Calculated properties

K3Tb2DySe6 (C2/m) by r2SCAN+rVV10 => volume 28.6 Å³/atom
NbFeSi2 (Pbam) by r2SCAN meta-GGA => volume 13.1 Å³/atom
Mg2YLiS4 (#10) by r2SCAN meta-GGA => volume 18.9 Å³/atom
Y3Fe2Co6Ni (R-3m) by r2SCAN meta-GGA => volume 14.8 Å³/atom
K4La3NpTe8 (R-3m) by r2SCAN+rVV10 => volume 38.0 Å³/atom
Cs2NpSnTe4 (P2/m) by r2SCAN+rVV10 => volume 40.2 Å³/atom
TcLiRbCl6 (#163) by r2SCAN+rVV10 => volume 28.1 Å³/atom
Nb4MnTe8 (#194) by r2SCAN+rVV10 => volume 25.6 Å³/atom